First-principles data

At the r2SCAN+rVV10 level, a surface Ta atom (bonded to H and 10 Ta; level with the adsorbate-free surface's top heavy atom; one of 2 alike) beside the adsorbed product of the step N2H4 → NHNH2* + H* (N2H4 dissociates at a bond to H) on bare Ta(110) slab (coverage 0.81 per nm²) (remark: the product may have lower forms) shows a d_Ta-H of 2.08 angstrom, a min. Ta-Ta bond distance of 2.79 angstrom and a longest Ta–Ta bond length of 3.29 angstrom.